Simulation summary

Within HSE06, O_i near the SiO2/GaN interface, both polar faces of GaN (0.2 Å into the GaN from interface 1, the Ga face, (0001), of GaN against SiO2, bonded to 4 Ga at charge +2, bonded to 3 Ga at charge -2) (remark: one site in one model; includes a wider rearrangement of the stack; the defect moves or rebonds away from this site; not converged with the cell's size; its depth differs with its charge; this method missed its lab check) is found to have an effective correlation energy U_eff at charge state 0 of 0.87 eV.
C interstitial close to the Si(001)/Si4O5N2 interface (0.7 Å into the Si from interface 2, bonded to 1 H + 3 Si at charge +2, bonded to 3 Si at charge -2) was studied in HISS (remark: one site in one model; includes a wider rearrangement of the stack; its rebonding leaves an atom further out short of a bond; the defect moves or rebonds away from this site; the same calculation in HSE06 missed its lab check), where its effective correlation energy U_eff at charge state 0 equals 1.17 eV.
nitrogen interstitial close to the amorphous HfO2/amorphous InGaZn4O7 interface (0.6 Å into the amorphous HfO2 from interface 2, bonded to 3 O at charge +5, bonded to 1 Hf + 1 In + 1 O + 1 Zn at charge -1) was studied in HISS (remark: one site in one model; includes a wider rearrangement of the stack; not converged with the cell's size; its depth differs with its charge; the same calculation in HSE06 missed its lab check), where its effective correlation energy U_eff at charge state +4 equals 0.50 eV, its effective correlation energy U_eff at charge state +3 equals 0.65 eV and its effective correlation energy U_eff at charge state +2 equals 0.45 eV.
Ga-vacancy defect near the interface of a pseudomorphically strained Al0.25Ga0.75N epilayer on GaN(0001) (1.6 Å into the GaN from interface 2, the N face, (000-1), of GaN against Al0.25Ga0.75N, at a site bonded to 4 N) was studied in r2SCAN (remark: one site in one model; the same calculation in HSE06 missed its lab check), where its effective correlation energy U_eff at charge state -1 equals 0.43 eV and its effective correlation energy U_eff at charge state -2 equals 0.42 eV.
a near-interface V_Si for HfO2/SiO2 on Si0.75Ge0.25(001) with the in-plane lattice constant of Si (7.3 Å into the Si0.75Ge0.25 from interface 4, the lower (001) face of Si0.75Ge0.25 against SiO2, at a site bonded to 1 Ge + 3 Si) was studied in r2SCAN (remark: one site in one model; a nearby site is lower; a lower state of another sort isn't counted; includes a wider rearrangement of the stack; not converged with the cell's size; the same calculation in HSE06 missed its lab check), where its effective correlation energy U_eff at charge state -1 equals 0.19 eV.
oxygen interstitial close to the amorphous Al2O3/amorphous In3GaZn2O8 interface (2.5 Å into the amorphous In3GaZn2O8 from interface 2, bonded to 1 Ga + 2 In + 1 Zn at charge +1, bonded to 3 In + 1 Zn at charge -2) was studied in HISS (remark: one site in one model; the defect moves or rebonds away from this site; not converged with the cell's size; the same calculation in HSE06 missed its lab check), where its effective correlation energy U_eff at charge state 0 equals 1.95 eV.
Within r2SCAN, O_i in a-In-Ga-O (In:Ga = 3:1) (at a site where it rests at charge 0 as a peroxide ion, with O bonded to In at 2.11 Å, In at 2.13 Å, and O bonded to In at 2.12 Å, Ga at 2.14 Å) (remark: a learned potential made the glass; not checked against measurements, and a related check on crystals missed; a single hole may be bound too weakly; one site in one model; includes a lasting rearrangement of the glass) is found to have an effective correlation energy U of 0.07 eV.
Within TASK, H interstitial close to the Si(001)/HfSiO4 interface (0.2 Å into the amorphous HfSiO4 from interface 1, the upper (001) face of Si against HfSiO4, bonded to 1 Hf + 1 Si at charge +1, bonded to 1 Si at charge -1) (remark: one site in one model; includes a wider rearrangement of the stack; its rebonding leaves an atom further out short of a bond; not converged with the cell's size; the same calculation in HSE06 missed its lab check) is found to have an effective correlation energy U_eff at charge state 0 of -1.49 eV.
Within HSE06, substitutional N at the O site in a-InGaZnO with In:Ga:Zn = 1:2:1 (mean over sites) (remark: a learned potential made the glass; not checked against measurements, and a related check on crystals missed; a single hole may be bound too weakly) is found to have an effective correlation energy U of 0.04 eV.
Within HSE06, an O vacancy near the interface of amorphous HfO2 on amorphous In2O3 (5.4 Å into the amorphous HfO2 from interface 1, at a site bonded to 2 Hf) (remark: one site in one model; a nearby site is lower; a lower state of another sort isn't counted; not converged with the cell's size; a lower structure may be missing; this method missed its lab check) is found to have an effective correlation energy U_eff at charge state +1 of -0.71 eV.
Within HSE06, V_Si close to the interface between nitrided SiO2 and the polar faces of 4H-SiC (3.8 Å into the 4H-SiC from interface 2, the C face, (000-1), of 4H-SiC against nitrided SiO2, at a site bonded to 4 C) (remark: one site in one model; this method missed its lab check) is found to have an effective correlation energy U_eff at charge state -2 of 0.40 eV and an effective correlation energy U_eff at charge state -3 of 0.59 eV.
Within r2SCAN, oxygen interstitial close to the amorphous HfO2/amorphous SiO2 interface (3.4 Å into the amorphous HfO2 from interface 2, bonded to 2 O at charge +2, bonded to 4 Hf at charge -2) (remark: one site in one model; includes a wider rearrangement of the stack; the defect moves or rebonds away from this site; the same calculation in HSE06 missed its lab check) is found to have an effective correlation energy U_eff at charge state -1 of -0.78 eV.
Within HISS, a Si vacancy near the interface of Si2N2O on Si(001) (3.5 Å into the Si from interface 2, at a site bonded to 4 Si) (remark: one site in one model; a nearby site is lower; a lower state of another sort isn't counted; includes a wider rearrangement of the stack; the carrier is trapped on other atoms nearby; not converged with the cell's size; the same calculation in HSE06 missed its lab check) is found to have an effective correlation energy U_eff at charge state -1 of 0.28 eV.
a Si vacancy near the interface of SiO2 on Si0.5Ge0.5(001) strained to Si (7.9 Å into the Si0.5Ge0.5 from interface 1, at a site bonded to 2 Ge + 2 Si) was studied in HISS (remark: one site in one model; the same calculation in HSE06 missed its lab check), where its effective correlation energy U_eff at charge state -1 equals 0.31 eV.
Within r2SCAN, a Ga vacancy near the interface of Al2SiO5 on GaN(0001) (0.8 Å into the GaN from interface 1, the Ga face, (0001), of GaN against Al2SiO5, at a site bonded to 3 N + 1 O) (remark: one site in one model; the defect moves or rebonds away from this site; includes a wider rearrangement of the stack; not converged with the cell's size; a broken-symmetry spin state; the same calculation in HSE06 missed its lab check) is found to have an effective correlation energy U_eff at charge state +1 of -0.23 eV.
Within HSE06, nitrogen on the oxygen site near the Al2O3/GaN(0001) interface (1.8 Å into the amorphous Al2O3 from interface 2, the N face, (000-1), of GaN against Al2O3, at a site bonded to 3 Al) (remark: one site in one model; the defect moves or rebonds away from this site; this method missed its lab check) is found to have an effective correlation energy U_eff at charge state 0 of 0.59 eV.